According to r2SCAN meta-GGA, LaY$_2$In [P4/mmm, No. 123] has a θ$_D$ from the mean sound velocity of 220.1 K.
At the r2SCAN meta-GGA level, SrPt4O8 [R-3m] shows a lowest q = 0 optical phonon frequency ν$_{opt}$ (minus sign if imaginary) of -351.0 1/cm.
According to DFT (PBEsol), cubic magnesium silicide (+3% biaxial strain in the (110) plane) has a ΔE vs. the undeformed cell of 14.57 meV per atom and an average in-plane stress (σ$_{xx}$ + σ$_{yy}$)/2 (tensile > 0) of 3.471 GPa.
At the r2SCAN meta-GGA level, Ti$_2$ZnGe$_3$ [Amm2, No. 38] shows a mean atomic volume of 16 Å^3/atom.